Ag2W2O7 (space group P-1), Nb-on-W substitution, Wyckoff position 2i (0.23, 0.79, 0.05), chemical potentials set by the decomposition products
functional: r²SCAN with HSE06 band edges
remark: further charges may be stable
defect formation enthalpy with the Fermi energy at midgap: 0.35 eV

ScAlCO (space group P63mc), Si-on-Al substitution, at the allowed chemical potentials that minimize its formation energy
functional: r²SCAN with HSE06 band edges
remark: further charges may be stable
defect formation enthalpy with the Fermi energy at midgap: 0.10 eV

Na4GeO4 (space group P-1), Sb-on-Ge substitution, at the allowed chemical potentials that minimize its formation energy
functional: r²SCAN with HSE06 band edges
defect formation enthalpy with the Fermi energy at midgap: 0.22 eV

baddeleyite-type NbON (space group P21/c), Ti-on-Nb substitution, host decomposition products as atomic reservoirs
functional: r²SCAN with HSE06 band edges
defect formation enthalpy with the Fermi energy at midgap: 2.02 eV

Sr3BN3 (space group P4/mmm), interstitial B, at the allowed chemical potentials that minimize its formation energy
functional: r²SCAN with HSE06 band edges
remark: further charges may be stable
defect formation enthalpy with the Fermi energy at midgap: 1.15 eV

MgTi2O2(PO4)2 (space group P21/c), Nb on Ti's site, in the growth that favours it most
functional: r²SCAN with HSE06 band edges
remark: further charges may be stable
defect formation enthalpy with the Fermi energy at midgap: -0.98 eV

BeAl2SiN4 (space group I-42m), Ti-on-Al substitution, at the allowed chemical potentials that minimize its formation energy
functional: r²SCAN with HSE06 band edges
remark: further charges may be stable
defect formation enthalpy with the Fermi energy at midgap: 0.78 eV

corundum-type Mg4Nb2O9, Cl-on-O substitution, 12g site at (0.03, 0.35, 0.92), under growth conditions most favorable to the defect
functional: r²SCAN with HSE06 band edges
defect formation enthalpy with the Fermi energy at midgap: 0.88 eV

beta-AlF3, Ti-on-Al substitution, 8d site (0.25, 0.25, 0), growth conditions most favorable to the defect
functional: r²SCAN with HSE06 band edges
defect formation enthalpy with the Fermi energy at midgap: 0.26 eV

In7GeIrO8 (space group F-43m), Cl-on-O substitution, at (0.88, 0.88, 0.88), Wyckoff 16e, for the growth condition that minimizes the defect's E_f
functional: r²SCAN with HSE06 band edges
remark: further charges may be stable
defect formation enthalpy with the Fermi energy at midgap: 0.27 eV

BiScO4 (space group Cmmm), interstitial Sc, host decomposition products as atomic reservoirs
functional: r²SCAN with HSE06 band edges
defect formation enthalpy with the Fermi energy at midgap: 1.23 eV

Ba4Ti3O10 (space group Fmm2), Al on Ti's site, site 8c at 0 0.14 0.49, in the growth that favours it most
functional: r²SCAN with HSE06 band edges
defect formation enthalpy with the Fermi energy at midgap: 0.51 eV

MnP4 (space group Cc), As-on-P substitution, Wyck. 4a, frac. coords. 0.2 0.25 0.44, most defect-favoring growth limit
functional: r²SCAN with HSE06 band edges
defect formation enthalpy with the Fermi energy at midgap: 0.27 eV

Pb2ZrTiO6 (space group P4mm), Nb-on-Zr substitution, at the allowed chemical potentials that minimize its formation energy
functional: r²SCAN with HSE06 band edges
remark: further charges may be stable
defect formation enthalpy with the Fermi energy at midgap: -0.43 eV

LaSeF (space group P63/mmc), Ho-on-La substitution, at the allowed chemical potentials that minimize its formation energy
functional: r²SCAN with HSE06 band edges
defect formation enthalpy with the Fermi energy at midgap: 0.49 eV

Sr2Bi2O2S3 (space group C2/m), Eu-on-Bi substitution, at the allowed chemical potentials that minimize its formation energy
functional: r²SCAN with HSE06 band edges
defect formation enthalpy with the Fermi energy at midgap: 0.71 eV